DFT results

With HSE06, we obtain for a Si dangling bond (backed by two Si and one Ge, a model of the Pb1 centre) with B in place of the Si near the interface of SiO2 on biaxially strained Si0.75Ge0.25(001) (in-plane lattice constant of Si) (1.0 Å from interface 1 on the Si0.75Ge0.25 side) (remark: one site in one model; this method missed its lab check) an A_iso(11B) of the atom with the highest spin population, q = -1 of 59.6 MHz.